Computed values

compound & space group & case & method & top of the occupied 4f states (r2SCAN+U) [eV] & bottom of the unoccupied 4f states (r2SCAN+U) [eV] \\
\hline
Tb19As7Se18 & P1 & U: 5, valence: 3 & r2SCAN+U, with Tb³⁺ and U = 5 eV & -3.5 & 2.6 \\